Hf4IrRh3As4 (P-43m, #215) by vdW-DF-cx => me* 0.12 m0
C4H10NO5Re (Pca2_1, #29), at a pressure of 0.5 GPa by TASK => computed Eg 4.4 eV
Cu5Sn (R32, #155), strained +0.75% in shear between [1-100] and [0001] by optB88-vdW => electronic DOS in a window of about ±0.2 eV centered on the Fermi energy 0.278 states/eV per atom
C4H6O4 (P2_1/c, #14) by rVV10 => polycrystalline shear modulus in the Voigt-Reuss-Hill approximation 5.24 GPa, aggregate Young's modulus Y (VRH) 13.98 GPa, Poisson's ratio (Voigt–Reuss–Hill average) 0.333
Al4NP2As (Pm) by DFT (PBEsol) => θD from the mean sound velocity 504.7 K
LaNiSb (P6_3/mmc, #194), under biaxial strain of +3.6% in the (10-10) plane, other dimensions fixed by r2SCAN meta-GGA => mean nearest-neighbour distance 2.820 Å, shortest bond length from Sb to its first coordination sphere 2.583 Å, maximum first-shell Sb–neighbour separation r_max 2.588 Å
Rb4WO5 (I4, #79), with the lattice vectors of Cs4WO5 by MGGAC => computed minimum vertical band gap 2.951 eV
C4HN5 (P2_1/c, #14) by evGW0@r2SCAN => computed minimum vertical band gap 7.202 eV
CsKCa2Bi2 (P4mm) by MVS => me* 0.64 m0
AgInTe2 (Pmc21) by DFT (PBEsol) => ΔE relative to the Pna21 configuration 2.968 meV per atom
C10H8Cl2CuI2N2 (P-1, #2) by HSEsol => highest spin moment of any atom 0.660 μB
Fe6IrSi (R-3m, #166), with the lattice vectors of Fe6IrGa by HSE12 => computed Eg 0.0 eV